CuBiBr4 (copper bismuth bromide) (space group No. 166) / PBE+D3(BJ) (remark: doubtful) / harmonic average of the effective mass of holes over crystal directions: 1.331 m_0
PbFCl-type YOCl, under biaxial strain of +3% in the (001) plane, other dimensions fixed / mBJ (remark: doubtful) / harmonic average of the effective mass of holes over crystal directions: 1.317 m_0